DFT results

crystal  symmetry  system  method  remark  result  expt.
YScO4  Cm  -  GGA-PBEsol  -  calculated widest band gap in the vicinity of the Fermi level 3.559 eV; calculated energy separation between the highest filled and lowest empty states 3.559 eV  -
Cu$_2$NiIn  Cmcm  -  r²SCAN  -  E$_f$ 0.0 eV/atom  -
MgBi2O6  P42/mnm  Na substituting for Bi, 1 in 8  r²SCAN  doubtful  ΔE$_{sub}$ 6.2 eV  -
Ta3WCo8  P3m1  neutral Ta vacancy (next to 12 Co and 4 Ta), 36-atom cell, from the pure elements  MACE-MPA-0 (machine-learned potential)  -  defect formation enthalpy ΔH$_f$ 3.1 eV  -
CoNi$_3$  P4/mmm  (110)-oriented surface, slab thickness = 6.9 Å  r²SCAN  -  density of states N(E) averaged over approximately E$_F$ ± 0.2 eV 1.166 states/eV per atom; DOS spin polarization near E$_F$ -76.08 %; maximum site-projected spin moment 2.083 Bohr magnetons  -
Sc4Hf3ZrN8  R-3m  neutral Hf vacancy, 32-atom cell  r²SCAN  -  density of states N(E) averaged over approximately E$_F$ ± 0.4 eV 0.162 states/eV per atom  -
Rb$_2$VSe$_5$  C2  (001)-oriented surface, slab thickness = 4.9 Å  r²SCAN  not the ground state  conduction band minimum below the vacuum level 2.8 eV  -
LaAuSb  P6$_3$/mmc  point defect Pb$_{\mathrm{Sb}}$, 1-in-12 replacement  GGA-PBEsol  -  calculated energy separation between the highest filled and lowest empty states 0.000 eV  -
LaYBi  P4/nmm  (100)-oriented surface, slab thickness = 11.5 Å  PET-MAD-S 1.6 (machine-learned potential)  -  surface energy γ 1.0 J/m²  -
Co2Ge  P4/nmm  -  r²SCAN  -  a-axis lattice constant 3.532 Å; cell parameter along the c axis 5.893 Å; density ρ 8.607 g/cm^3; mean nearest-neighbor separation 2.373 Å; smallest interatomic separation 2.351 Å  Co2Ge (hexagonal, P63/mmc): density 8.91 g/cm³ (theoretical)
BaAgCuSb$_2$  P4/nmm  (100)-oriented surface, slab thickness = 7.1 Å  r2SCAN+D3(BJ)  -  density of states N(E) averaged over approximately E$_F$ ± 0.2 eV 0.416 states/eV per atom  -
Cs$_2$AuCdO  P$\bar{1}$  -  r2SCAN+SOC  -  density of states N(E) averaged over approximately E$_F$ ± 0.4 eV 0.181 states/eV per atom  -
Fr$_4$TlF$_5$  I4  neutral point defect V$_{\mathrm{F}}$ (5-fold site), supercell size: 40 atoms  HSE  -  calculated widest band gap in the vicinity of the Fermi level 3.645 eV; calculated energy separation between the highest filled and lowest empty states 1.332 eV; net spin magnetic moment per cell 1 Bohr magnetons; maximum site-projected spin moment 0.213 Bohr magnetons  -
Hf$_6$In$_5$Sb  Cmmm  (010)-oriented surface, slab thickness = 6.6 Å  HSE  -  calculated band-gap energy 0.0 eV  -
La$_2$Pd$_2$Au$_3$  C2/m  -  HSEsol  -  density of states N(E) averaged over approximately E$_F$ ± 0.2 eV 0.357 states/eV per atom  -
FePb$_2$  I4/mcm  -  SevenNet-l3i5 (machine-learned potential)  -  compression modulus 77 GPa  -